{"formula": "monoclinic MgV₄O₈", "sg": "Pm, no. 6", "xc": "r²SCAN+U", "magnetic moment per atom [μB/atom]": 0.46}
{"formula": "orthorhombic ScTiCo₂Sb₂", "sg": "Pmn2₁, no. 31", "xc": "r²SCAN", "principal EFG component Vzz at the Sc site [×10²¹ V/m²]": 0.26, "EFG asymmetry parameter η at the Sc site": 0.93, "magnitude of the Sc quadrupole coupling constant [MHz]": 1.36, "highest ν_NQR(Sc) [MHz]": 0.265, "principal EFG component Vzz at the Ti site [×10²¹ V/m²]": -0.32, "EFG asymmetry parameter η at the Ti site": 0.58}
{"formula": "rhombohedral La₂Mg₁₆Rh", "sg": "R3m, no. 160", "xc": "r²SCAN", "volume per atom [Å3/atom]": 23.8}
{"formula": "tetragonal Tl₂AgF₆", "sg": "P4₂/mnm, no. 136", "xc": "HSE", "calculated energy band gap [eV]": 0.00}
{"formula": "triclinic CaB₄O₆F₂", "sg": "P1̄, no. 2", "xc": "HSE", "calculated energy band gap [eV]": 7.73}
{"formula": "hexagonal Mg₃PdAu₂Ga₃", "sg": "P6̄2m, no. 189", "xc": "r²SCAN", "unscreened free-carrier plasma energy ħω_p [eV]": 5.86, "lowest principal unscreened plasma frequency [eV]": 5.78, "energy of the lowest-lying plasmon [eV]": 12.20, "negative of the ratio of the real to the imaginary part of the permittivity at 633 nm": 0.91, "solar absorptance of an opaque sample [%]": 29, "visible light transmittance of a 10 nm film [%]": 27}
{"formula": "KMnP", "sg": "P4/nmm", "xc": "r²SCAN+rVV10", "G [GPa]": 23.9, "E-modulus [GPa]": 58.3, "lateral contraction ratio ν": 0.22, "mass per unit volume [g/cm^3]": 3.11, "hydrostatic bulk modulus [GPa]": 33.7, "elastic anisotropy (universal index)": 1.2}
{"formula": "monoclinic K₃NaRh₂O₆", "sg": "C2/m, no. 12", "xc": "r²SCAN", "average QTAIM atomic volume of K [Å^3]": 16.4, "average QTAIM atomic volume of Na [Å^3]": 7.3, "average QTAIM atomic volume of Rh [Å^3]": 11.8, "average QTAIM atomic volume of O [Å^3]": 12.7}
{"formula": "Tm3Co2Ge4", "sg": "C2/m", "xc": "r²SCAN", "principal EFG component Vzz at the Co site [×10²¹ V/m²]": 4.69, "EFG asymmetry parameter η at the Co site": 0.96, "magnitude of the Co quadrupole coupling constant [MHz]": 47.6, "highest ν_NQR(Co) [MHz]": 9.18}
{"formula": "tetragonal SrAgPoF", "sg": "P4/nmm, no. 129", "xc": "r²SCAN + spin-orbit coupling", "r2SCAN gap with SOC [eV]": 0.44}
{"formula": "tetragonal LaBiOSe₂", "sg": "P4/nmm, no. 129", "xc": "r²SCAN+rVV10", "principal EFG component Vzz at the La site [×10²¹ V/m²]": 11.5, "EFG asymmetry parameter η at the La site": 0.00, "magnitude of the La quadrupole coupling constant [MHz]": 57.2, "highest ν_NQR(La) [MHz]": 12.3, "principal EFG component Vzz at the Bi site [×10²¹ V/m²]": -44.9, "EFG asymmetry parameter η at the Bi site": 0.00}
{"formula": "monoclinic Ni₃GeS₄", "sg": "C2, no. 5", "xc": "r²SCAN", "hole effective mass at 27° from [101] [mₑ]": 0.86, "mh* along b [mₑ]": 1.1, "hole effective mass at 17° from [101̄] [mₑ]": 2.2}
{"formula": "KCrCl2F", "sg": "P4/mmm", "xc": "HSE", "calculated direct band gap [eV]": 2.95}
{"formula": "monoclinic CuSn(PO₄)₂", "sg": "P2₁/m, no. 11", "xc": "r²SCAN+U", "Cu 3d orbital occupancy per atom": 9.2, "occupied Cu 3d band center relative to the valence band maximum [eV]": -2.83, "Sn 5s orbital occupancy per atom": 0.6, "occupied Sn 5s band center relative to the valence band maximum [eV]": -8.01, "Sn 5p orbital occupancy per atom": 0.9, "occupied Sn 5p band center relative to the valence band maximum [eV]": -5.41}
{"formula": "monoclinic MgPd₃Sb", "sg": "P2/m, no. 10", "xc": "r²SCAN", "unscreened free-carrier plasma energy ħω_p [eV]": 4.13, "lowest principal unscreened plasma frequency [eV]": 3.50, "negative of the ratio of the real to the imaginary part of the permittivity at 633 nm": 0.30, "solar absorptance of an opaque sample [%]": 39, "visible light transmittance of a 10 nm film [%]": 26, "spectral width of the hyperbolic regime [eV]": 0.00}
{"formula": "triclinic C₁₅H₁₂CuIN₂O", "sg": "P1̄, no. 2", "xc": "r²SCAN+rVV10", "average N Bader charge [e]": -1.31, "average H Bader charge [e]": 0.07, "average Cu Bader charge [e]": 0.55, "average C Bader charge [e]": 0.20, "average O Bader charge [e]": -1.22, "average I Bader charge [e]": -0.45}